1. W3MoSe4Te2S2 (space group Pm): r2SCAN+rVV10 (remark: doubtful: it includes the strain energy of another functional's geometry) energy of mixing from W3MoSe4Te4 and W3MoSe4S4 in the Pm structure 15.84 meV/atom
2. ordered Ge0.5Si0.5P (space group Cm): r2SCAN+D3(BJ)-ATM (remark: doubtful) mean electron effective mass 0.37 m_e
3. MgCd2ZnTe4 (space group Cm): MS2 mean electron effective mass 0.11 m_e
4. TiNb2CN2 (space group I4mm): DFT-PBE density of states within about 0.4 eV of the Fermi level 0.417 states/eV per atom
5. Cu3Ni (space group Pm-3m): PET-OMat-S (machine-learned potential) shear modulus (Hill average) 58.63 GPa, Young's modulus (Hill average) 156.4 GPa, energy of mixing from Ni and Cu in the Fm-3m structure 9.014 meV/atom, Poisson's ratio (Hill average) 0.334, longitudinal speed of sound in a polycrystal 5.111 km/s, transverse speed of sound in a polycrystal 2.550 km/s
6. Ge3Si2C (space group Cm), gallium dopant on a germanium site (next to 1 C), 1 in 18: optB86b-vdW (remark: doubtful: it includes the strain energy of another functional's geometry) substitution energy -0.34 eV
7. Co2CuAl, (001) slab, about 8 Å thick (on the ordered crystal's own axes), with Zn for the outermost Al: DFT-r2SCAN net magnetic moment 0.79 μB/atom
8. TiCrC2 (space group R-3m): DFT-PBEsol lattice constant a 2.929 Å, lattice constant c 14.42 Å, density 5.758 g/cm³, mean distance to the nearest neighbour 2.057 Å, shortest distance between two atoms 2.038 Å
9. MnBi (10-10) surface (space group P6_3/mmc), 14.6 Å film: DFT-PBEsol net magnetic moment 1.72 μB/atom
10. MnBi2Se2Te2 (space group R-3m): PW91 (remark: doubtful: it includes the strain energy of another functional's geometry) formation energy -0.27 eV/atom
11. MnBiSbTe4 (space group R3m), 2D slab, 1 layer: PBE+D3(BJ) ionization energy 4.46 eV
12. OsO2 (space group P42/mnm), (001) surface, 9.6 Å film: DFT (LDA) density of states within about 0.2 eV of the Fermi level 0.391 states/eV per atom
13. ordered In0.5Ga0.5Se (space group P-6m2): PBE+D3(BJ) lattice constant a 3.894 Å, lattice constant c 16.47 Å
14. W3MoS4Se4 (space group P3m1), neutral sulfur on the selenium site (site 3 of 4), 36-atom cell: GFN1-xTB (tight binding) calculated widest gap near the Fermi level 1.353 eV, calculated gap between filled and empty levels 1.353 eV
15. Sb2BiBrI2 (space group P2_1), neutral bismuth on the bromine site, 36-atom cell, from the pure elements: PBE+D3(BJ) (remark: doubtful) formation energy 0.62 eV
16. HfSiO4 (space group Cmmm): DFT-PBE formation energy -2.82 eV/atom; vs expt.: HfSiO4 (hafnon (zircon structure), I41/amd): formation enthalpy -3.5422 eV/atom (298 K, drop solution calorimetry)
17. PbGeCl4 (space group Pmn2_1): DFT-PBEsol hole mass (harmonic mean over directions) 2.281 m_e
18. MgZn3S3Se (space group Cm), (010) surface, 3.9 Å film: PBE+D3 ionization energy 6.37 eV
19. CaMn2Ge2 (100) surface (space group I4/mmm), 3.9 Å film: DFT-PBEsol work function 3.98 eV
20. BaCu (space group P63/mmc), (10-10) surface, 7.7 Å film: MACE-MPA-0 (machine-learned potential) surface energy 0.46 J/m2
21. Ni2B (space group I4/mcm): DFT (LDA) (remark: doubtful: it includes the strain energy of another functional's geometry) formation energy -0.34 eV/atom; vs expt.: formation enthalpy -63.8 kJ/mol (tetragonal, 298 K)
22. AlGa3As3P (space group R3m): DFT-PBEsol volume 22.1 Å³/atom
23. Fe2RhCo (001) surface (space group Cmcm), 6.2 Å film: DFT-PBE surface energy 2.04 J/m2
24. In2GaAlP3As (space group Cm): DFT-PBE calculated band gap 0.27 eV